DFT results

| Crystal | Case | Functional | Remark | min. Hirshfeld spin on one Br atom | Maximum Hirshfeld net spin (α − β) at any one bromine centre |
|---|---|---|---|---|---|
| gaseous RhClBr2⁺ | quartet, cation of: dibromochlororhodium | ωB97X-D3(BJ) | a ground state's spin is unsure; the ion may have a lower form | 0.49 | 0.52 |